Q: What does r2SCAN give for AlIr5Nb4 (P4/mmm, no. 123)?
A: The states at the Fermi level is 0.65 per eV per atom.

Q: What does r2SCAN give for Nb14WMn (P4/mmm)?
A: The states at the Fermi level is 1.04 per eV per atom.

Task: estimate the r2SCAN result for Sr5Ag4Zn (P4/mmm).
Answer: states at the Fermi level 0.82 per eV per atom

Task: estimate the r2SCAN result for La2PdGa7 (P-4m2).
Answer: states at the Fermi level 0.36 per eV per atom

Q: What does r2SCAN give for PtUGe (Pnma, no. 62)?
A: The states at the Fermi level is 0.56 per eV per atom.

Task: estimate the r2SCAN result for CaPd2Sb (R-3m).
Answer: states at the Fermi level 0.44 per eV per atom

Q: What does r2SCAN give for Mo4VTi (P4/mmm, no. 123)?
A: The states at the Fermi level is 0.63 per eV per atom.

Q: What does r2SCAN give for Ba8SrIn2 (Imm2)?
A: The states at the Fermi level is 0.71 per eV per atom.

Task: estimate the r2SCAN result for Y2Pt9Al16 (Immm).
Answer: states at the Fermi level 0.23 per eV per atom

Q: What does r2SCAN give for Pd3Sc4 (R-3m, no. 166)?
A: The states at the Fermi level is 0.71 per eV per atom.

Q: What does r2SCAN+rVV10 give for LaSr2Ba3Te6 (C2/m, no. 12)?
A: The states at the Fermi level is 0.24 per eV per atom.

Q: What does r2SCAN give for La6In5Ga (Cmmm)?
A: The states at the Fermi level is 0.44 per eV per atom.